Simulation summary

compound, space group, case, functional, remark, result
intermetallic FeCu8(001) surface, I4/mmm, 3.5 Å thick layer, DFT-r2SCAN, not the ground state, mean distance to the nearest neighbour 2.465 Å; distance between the film's outermost nuclei 1.970 Å; shortest distance between two atoms 2.449 Å
NbAlC, P4/nmm, "(110) surface, 11.1 Å film", r²SCAN+rVV10, -, work function 3.82 eV
intermetallic Ti4NbGa3, I4/mcm, -, DFT-PBEsol, -, density of states within about 0.4 eV of the Fermi level 1.014 states/eV per atom; spin polarisation near the Fermi level -3.53 %; largest spin moment on one atom 0.194 μB
yttrium scandium indium nitride (YSc3In2N6), P3m1, "O atom occupying a N lattice site (ON) (site 1 of 6), 1 out of 24", DFT-HSE06, "doubtful: the k-mesh, or the interpolation on it, may be too coarse", computed widest gap near the Fermi level 1.439 eV
intermetallic RuCu3Al8, Pm-3m, "Si atom occupying an Al lattice site (SiAl), 1 out of 32", DFT-PBEsol, -, density of states within about 0.4 eV of the Fermi level 0.389 states/eV per atom
Nb2CoIr5, I4/mmm, -, r²SCAN+rVV10, -, density of states within about 0.4 eV of the Fermi level 0.466 states/eV per atom; energy of mixing from NbIr3 and NbCo3 in the Pm-3m structure 11.95 meV/atom
cadmium palladium telluride (CdPd17Te12), Amm2, -, DFT-HSE06, -, density of states within about 0.4 eV of the Fermi level 0.399 states/eV per atom
Ir2S3 (iridium(III) sulfide), Pbcn, "(010) face, 9.0 Å thick layer", vdW-DF2, -, electron affinity 5.27 eV
YGaSe2, R-3m, "(11-20) surface, 10.1 Å film", DFT-PBEsol, -, computed smallest direct gap 0.549 eV
intermetallic IrCo(10-10) surface, P-3m1, 6.9 Å thick layer, DFT-HSE06, -, computed band gap 0.00 eV
Ga3BNAs3, P1, "neutral H interstitial (H(i)), 32-site supercell, all Δμ = 0 relative to the elemental phases", DFT-PBEsol, -, formation energy -0.32 eV
intermetallic Ca5AuZn4, P4/mmm, "neutral Zn monovacancy (VZn) (site 1 of 2), 40-atom host supercell", DFT-r2SCAN, -, mean outward shift of the defect site's first shell of neighbours 0.023 Å; largest shift of a host atom 0.086 Å
Mg4Rh3Ni, R-3m, "neutral Rh vacancy (8-fold site), 32-atom cell", r²SCAN+rVV10, -, density of states within about 0.4 eV of the Fermi level 0.545 states/eV per atom
intermetallic VCrFe2(110) surface, F-43m, 4.0 Å thick layer, r²SCAN+SOC, doubtful, work function 4.66 eV
Ga5AlP2As4, C2/m, -, SevenNet-l3i5 (machine-learned potential), -, shear modulus (Hill average) 25.66 GPa; Young's modulus (Hill average) 68.40 GPa; highest zone-centre vibration of the computed cell 294.4 cm⁻¹; Poisson's ratio (Hill average) 0.333; longitudinal speed of sound in a polycrystal 4.322 km/s; transverse speed of sound in a polycrystal 2.164 km/s
Zr3GeO8, I-42m, "Li substituting for Ge, 1 in 4", r²SCAN+rVV10, -, substitution energy 7.34 eV
ζ-V4C3(10-11) surface, -, 10.0 Å thick layer, DFT-HSE06, -, work function 4.77 eV
zirconium titanium nitride (ZrTi2N3), I4/mmm, "neutral Ti monovacancy (VTi), 30-atom host supercell", DFT-r2SCAN, -, mean outward shift of the defect site's first shell of neighbours 0.099 Å; largest shift of a host atom 0.167 Å
tungsten molybdenum sulfide (WMo2S6), Cm, -, HSE12+SOC, -, computed band gap 1.52 eV
MgCd4SeTe4, Cm, "(010) surface, 4.5 Å film", DFT-r2SCAN, -, ionization potential 5.82 eV
Ag4TeSe5, I4/m, "(110) surface, 12.3 Å film", DFT-PBEsol, -, density of states within about 0.2 eV of the Fermi level 0.479 states/eV per atom
Zn7S4Se3, R3, "neutral S monovacancy (VS) (site 2 of 2), 28-atom host supercell", DD-RSH-CAM, -, computed widest gap near the Fermi level 3.166 eV; computed gap between filled and empty levels 3.166 eV
TaHfS2Se2, P3m1, "Te atom occupying a S lattice site (TeS) (next to 3 Hf), 1 out of 8", r²SCAN-L, doubtful: it includes the strain energy of another functional's geometry, substitution energy 1.54 eV
yttrium bismuth oxide (Y2BiO2), I4/mmm, "Sn atom occupying a Bi lattice site (SnBi), 1 out of 5", DFT-r2SCAN, -, lattice constant a 3.853 Å; lattice constant c 13.63 Å; mean distance from the doped site to its 20 nearest neighbours 3.750 Å; change in volume per atom 0.206 %